At the r2SCAN+rVV10 level, a film of β-TeO₃(011̄2) on hexagonal ZnO(101̄0) shows an ideal work of separation (W_sep) of 1.58 J/m², a closest atomic contact across the interface of 1.88 Å and an interface dipole of 2.33 eV.

According to r2SCAN+rVV10, P42/mnm IrO2(110) on P63mc AlN(10-10) (remark: this method failed a lab check: work of separation) has an ideal work of separation (W_sep) of 2.17 J/m².

According to r2SCAN+rVV10, a film of orthorhombic SrCO₃(101) on anti-K2NiF4-type Ca₄P₂O(001) has an ideal work of separation (W_sep) of 0.682 J/m², a closest atomic contact across the interface of 2.29 Å and an interface dipole of -1.30 eV.

At the r2SCAN+rVV10 level, a film of hexagonal Hf(101̄0) on rhombohedral B₆P(101̄1) (remark: this method failed a lab check: work of separation) shows an ideal work of separation (W_sep) of 4.65 J/m².

According to r2SCAN+rVV10, a film of body-centered cubic Mo(100) on hexagonal TaB₂(101̄2), lattice match 2 has an ideal work of separation (W_sep) of 5.77 J/m², a closest atomic contact across the interface of 2.34 Å and a contact potential difference Φ(Mo) − Φ(TaB₂) of -0.242 eV.

At the r2SCAN+rVV10 level, R-3m CdCl2(0001) on P63/mmc WSe2(0001) shows an ideal work of separation (W_sep) of 0.230 J/m², a closest atomic contact across the interface of 3.57 Å and an interface dipole of -0.0259 eV.

At the r2SCAN+rVV10 level, P63mc ZnO(11-20) on Pmc21 AlInN2(100) [wurtzite (11-20)], fit 3 shows an ideal work of separation (W_sep) of 3.60 J/m², a closest atomic contact across the interface of 1.85 Å and an interface dipole of -0.382 eV.

At the r2SCAN+rVV10 level, Fm-3m LaS(100) on Pm-3m ScPt3(100), fit 2 shows an ideal work of separation (W_sep) of 3.20 J/m², a closest atomic contact across the interface of 3.02 Å and a contact potential difference Φ(LaS) − Φ(ScPt₃) of -3.09 eV.

At the r2SCAN+rVV10 level, a film of hexagonal PbI₂(0001) [4H polytype] on hexagonal LaBr₃(101̄0) shows an ideal work of separation (W_sep) of 0.158 J/m², a closest atomic contact across the interface of 3.78 Å and an interface dipole of -0.184 eV.

According to r2SCAN+rVV10, I4/mmm ZrAl3(101) on F-43m BeS(110) (remark: this method failed a lab check: work of separation) has an ideal work of separation (W_sep) of 0.940 J/m².

At the r2SCAN+rVV10 level, Fm-3m NaF(100) on Pna21 MgSiN2(010), fit 2 shows an ideal work of separation (W_sep) of 0.561 J/m², a closest atomic contact across the interface of 1.97 Å and an interface dipole of -1.53 eV.

According to r2SCAN+rVV10, a film of B1 MgO(100) on loellingite FeAs₂(101) has an ideal work of separation (W_sep) of 0.669 J/m², a closest atomic contact across the interface of 2.72 Å and an interface dipole of -1.36 eV.

At the r2SCAN+rVV10 level, a film of cubic NaCl(100) on orthorhombic Bi₂GeO₅(110), lattice match 2 shows an ideal work of separation (W_sep) of 0.312 J/m², a closest atomic contact across the interface of 2.27 Å and an interface dipole of 0.686 eV.

At the r2SCAN+rVV10 level, Fm-3m Al(110) on Pmc21 AlGaN2(100) [wurtzite (11-20)], fit 3 (remark: this method failed a lab check: work of separation) shows an ideal work of separation (W_sep) of 2.13 J/m².

At the r2SCAN+rVV10 level, a film of rutile-type RuO₂(100) on cubic YbHg(110) shows an ideal work of separation (W_sep) of 3.09 J/m², a closest atomic contact across the interface of 2.14 Å and a contact potential difference Φ(RuO₂) − Φ(YbHg) of 2.38 eV.

According to r2SCAN+rVV10, a film of cubic PbTe(100) on cubic Mg₂Sn(110) has an ideal work of separation (W_sep) of 0.844 J/m², a closest atomic contact across the interface of 2.92 Å and an interface dipole of -0.280 eV.

At the r2SCAN+rVV10 level, Im-3m K(110) on Pm-3m TiRe(110) shows an ideal work of separation (W_sep) of 1.11 J/m², a closest atomic contact across the interface of 3.17 Å and a contact potential difference Φ(K) − Φ(TiRe) of -2.41 eV.

According to r2SCAN+rVV10, a film of cubic SrF₂(110) on defect chalcopyrite ZnAl₂Te₄(100) has an ideal work of separation (W_sep) of 0.136 J/m², a closest atomic contact across the interface of 3.18 Å and an interface dipole of -0.0331 eV.

According to r2SCAN+rVV10, a film of cubic TiN(100) on face-centered cubic Pt(100), lattice match 2 has an ideal work of separation (W_sep) of 2.96 J/m², a closest atomic contact across the interface of 2.17 Å and a contact potential difference Φ(TiN) − Φ(Pt) of -2.92 eV.

According to r2SCAN+rVV10, Pm-3m TbHg(110) on F-43m AlP(110) (remark: this method failed a lab check: work of separation) has an ideal work of separation (W_sep) of 2.01 J/m².

At the r2SCAN+rVV10 level, Fm-3m Co2MnSi(111) on R-3c Al2O3(0001) (remark: this method failed a lab check: work of separation) shows an ideal work of separation (W_sep) of 1.83 J/m².

At the r2SCAN+rVV10 level, a film of hexagonal PtSb(101̄0) on orthorhombic YGe₃(021) shows an ideal work of separation (W_sep) of 1.40 J/m², a closest atomic contact across the interface of 2.41 Å and a contact potential difference Φ(PtSb) − Φ(YGe₃) of 0.130 eV.

At the r2SCAN+rVV10 level, P21/m HfTe3(001) on P4/nmm InBi(001) shows an ideal work of separation (W_sep) of 0.305 J/m², a closest atomic contact across the interface of 3.43 Å and a contact potential difference Φ(HfTe₃) − Φ(InBi) of 0.631 eV.

At the r2SCAN+rVV10 level, a film of cubic KMgF₃(100) on tetragonal SrS₂(112), lattice match 3 shows an ideal work of separation (W_sep) of 0.785 J/m², a closest atomic contact across the interface of 2.46 Å and an interface dipole of -0.677 eV.

According to r2SCAN+rVV10, Pna21 ZnGeN2(010) on F-43m GaP(100) has an ideal work of separation (W_sep) of 1.98 J/m², a closest atomic contact across the interface of 1.88 Å and an interface dipole of 0.702 eV.

According to r2SCAN+rVV10, a film of orthorhombic CaTiO₃(001) on orthorhombic LaRhO₃(100) has an ideal work of separation (W_sep) of 3.05 J/m², a closest atomic contact across the interface of 1.97 Å and an interface dipole of 0.183 eV.

At the r2SCAN+rVV10 level, Fd-3m Si(111) on I-42d SiO2(101) shows an ideal work of separation (W_sep) of 1.37 J/m², a closest atomic contact across the interface of 1.64 Å and an interface dipole of -0.510 eV.

According to r2SCAN+rVV10, a film of cubic HfN(100) on cubic HfO₂(111) (remark: this method failed a lab check: work of separation) has an ideal work of separation (W_sep) of 1.65 J/m².

According to r2SCAN+rVV10, a film of orthorhombic Cu₃Sn(001) on trigonal SrZn₂P₂(101̄1) (remark: this method failed a lab check: work of separation) has an ideal work of separation (W_sep) of 0.716 J/m².

At the r2SCAN+rVV10 level, Zr(0001) on Zr-terminated SrZrO₃(010) (orthorhombic perovskite structure) (remark: this method failed a lab check: a work of adhesion's change between two substrates) shows a separation work of 2.00 J/m², a work of adhesion (capped at twice the metal surface energy) of 2.00 J/m² and a Young's contact angle of 88.5 deg.

At the r2SCAN+rVV10 level, a film of orthorhombic BiTaO₄(010) on rhombohedral CaSnF₆(011̄2) shows an ideal work of separation (W_sep) of 0.236 J/m², a closest atomic contact across the interface of 2.82 Å and an interface dipole of 0.0204 eV.

According to r2SCAN+rVV10, a film of trigonal PtS₂(0001) on cubic HfO₂(111), lattice match 2 has an ideal work of separation (W_sep) of 0.331 J/m², a closest atomic contact across the interface of 2.97 Å and an interface dipole of 0.106 eV.